compound & symmetry & method & ΔH$_f$ [eV per atom] & observed \\
\hline
YSi$_5$ & #2 & DFT-r2SCAN & -0.3 & - \\
PbMoO$_4$ & #13 & DFT-r2SCAN & -1.9 & PbMoO4 (wulfenite, I41/a): formation enthalpy = -1051.9 kJ/mol (298.15 K) \\
Ba3Zn3Bi4 & Pnna & DFT-r2SCAN & -0.7 & - \\
BaCl2F8 & I-4 & DFT-r2SCAN & -1.7 & - \\
LaInSe$_3$ & #11 & r2SCAN+rVV10 & -1.5 & - \\
La$_2$NiO$_5$ & #66 & r2SCAN+U & -2.6 & - \\
rutile VO$_2$ & - & r2SCAN+U & -2.5 & formation enthalpy = -713 kJ/mol (tetragonal) \\
TaNb$_2$O$_5$ & #148 & DFT-r2SCAN & -2.7 & - \\